Relaxed structures from a DFT study of Sc on Hf's site next to Si on Hf's site in HfZrO4 (Pc); polar orthorhombic phase, Hf and Zr in alternate (001) planes

They can include metastable forms, forms that only their symmetry keeps from distorting, and reference structures, such as a clean host or a free molecule. Many lattices were held, and may come from another functional. Learned potentials proposed many of the starting structures, and made any amorphous part.

A supercell with the defect (22 Hf, 96 O, 1 Sc, 1 Si and 24 Zr atoms, net moment 1 μB), relaxed in HSE06:
144
Lattice="-5.2731 -10.1022 5.0861 -5.25 5.0511 -10.1482 5.2808 -5.0511 -10.1641" pbc="T T T"
Zr -0.138 -1.186 -17.779
O -1.391 0.177 -16.476
O -1.594 -5.023 -16.336
O -0.716 -2.235 -15.987
Hf 0.225 -3.835 -15.2
Hf -2.434 -1.17 -15.228
Si -2.112 -6.148 -14.952
O -3.501 -5.249 -14.24
O -1.077 -4.997 -13.998
O -1.176 0.176 -13.953
O -3.805 -0.191 -13.949
O -1.909 -7.169 -13.482
O -1.882 -2.224 -13.47
O -4.52 -7.926 -13.387
O -4.511 -2.928 -13.415
O 0.714 -2.88 -13.419
Zr -2.782 -8.887 -12.702
Zr -5.406 -6.307 -12.663
Zr -2.735 -3.901 -12.742
Zr 2.527 -3.869 -12.669
Zr -0.139 -1.176 -12.672
Zr -2.786 1.199 -12.676
Zr -0.059 -6.279 -12.637
O -4.023 -5.231 -11.503
O -4.034 -10.28 -11.401
O -1.4 -9.92 -11.423
O 1.222 -5.218 -11.387
O -1.388 -4.869 -11.433
O 3.818 -4.933 -11.419
O -4.038 -0.17 -11.395
O -1.429 0.19 -11.399
O -3.352 -7.895 -10.879
O -5.984 -7.257 -10.866
O -0.728 -7.272 -10.902
O -3.343 -2.859 -10.887
O 1.927 -2.843 -10.886
O -5.971 -2.21 -10.899
O -0.72 -2.192 -10.881
O -3.375 2.255 -10.897
Hf -2.439 -11.259 -10.155
Hf 0.208 -8.946 -10.158
Hf -2.432 -6.226 -10.165
Hf -5.063 -3.875 -10.175
Hf -5.072 -8.939 -10.141
Hf 2.811 -6.251 -10.124
Hf 0.184 -3.86 -10.149
Hf -2.454 -1.182 -10.142
Hf -5.074 1.173 -10.116
O -3.822 -10.281 -8.88
O -1.192 -9.912 -8.894
O -3.826 -5.215 -8.934
O 1.43 -5.216 -8.884
O -6.457 -4.865 -8.882
O -1.191 -4.869 -8.899
O 4.034 -4.894 -8.868
O -3.815 -0.179 -8.869
O -1.173 0.173 -8.88
O -6.432 0.179 -8.803
O -1.93 -12.299 -8.383
O -4.563 -7.91 -8.358
O 0.729 -7.872 -8.436
O 3.349 -7.256 -8.356
O -1.931 -7.22 -8.365
O 0.716 -2.85 -8.365
O -7.152 -2.201 -8.379
O -1.924 -2.184 -8.354
O -7.188 -7.223 -8.342
O -4.579 -2.859 -8.334
O -4.538 2.185 -8.347
Zr -8.014 -3.871 -7.655
Zr -0.174 -11.294 -7.603
Zr 2.454 -8.952 -7.557
Zr -2.788 -8.911 -7.601
Zr -5.417 -6.243 -7.607
Zr -0.144 -6.244 -7.625
Zr -2.793 -3.86 -7.619
Zr 2.47 -3.885 -7.609
Zr -0.148 -1.183 -7.607
Zr -2.786 1.191 -7.601
Zr -5.46 -1.192 -7.548
O 0.981 -10.042 -6.543
O -4.042 -5.223 -6.354
O -4.091 -10.263 -6.322
O -1.519 -9.936 -6.316
O 1.204 -5.21 -6.33
O -9.268 -5.055 -6.312
O -1.428 -4.855 -6.328
O -6.668 -4.806 -6.32
O -4.11 -0.149 -6.311
O -1.43 0.178 -6.316
O -0.665 -12.296 -5.824
O -3.38 -7.879 -5.811
O 1.89 -7.835 -5.827
O -0.736 -7.263 -5.837
O -6 -7.222 -5.797
O -3.416 -2.807 -5.821
O 1.905 -2.849 -5.8
O -0.735 -2.21 -5.817
O -3.346 2.209 -5.796
O -8.265 -2.312 -5.719
O -6.065 -2.143 -5.607
Hf -2.43 -11.297 -5.056
Hf -5.092 -8.906 -5.059
Hf 0.186 -8.922 -5.099
Hf -7.737 -6.184 -5.059
Hf -2.441 -6.234 -5.086
Hf -5.07 -3.903 -5.051
Hf 0.174 -3.864 -5.059
Sc 0.084 -13.996 -4.978
Hf -2.434 -1.183 -5.045
O -3.786 -10.261 -3.807
O -1.096 -9.984 -3.807
O -9.09 -5.241 -3.774
O -3.824 -5.229 -3.837
O -6.467 -4.863 -3.803
O -1.179 -4.901 -3.798
O -3.763 -0.175 -3.781
O -1.146 0.17 -3.791
O -1.924 -12.31 -3.266
O -4.549 -7.915 -3.264
O -1.897 -7.263 -3.303
O -7.19 -7.241 -3.285
O -4.539 -2.893 -3.275
O 0.705 -2.853 -3.275
O -1.894 -2.201 -3.288
Zr -2.771 -8.918 -2.52
Zr -0.129 -6.269 -2.53
Zr -5.43 -6.241 -2.527
Zr -2.761 -3.88 -2.533
Zr -0.129 -1.156 -2.468
O -4.035 -5.241 -1.285
O -4.062 -10.277 -1.245
O -1.419 -9.93 -1.247
O -1.404 -4.871 -1.226
O -3.372 -2.837 -0.78
O -3.35 -7.906 -0.72
O -5.986 -7.248 -0.721
O -0.716 -2.199 -0.7
Hf -2.466 -11.284 0.006
Hf -5.088 -8.915 0.024
Hf -2.453 -6.231 0.009
O -3.809 -5.22 1.212
O -3.813 -10.276 1.273
O -4.52 -7.908 1.817
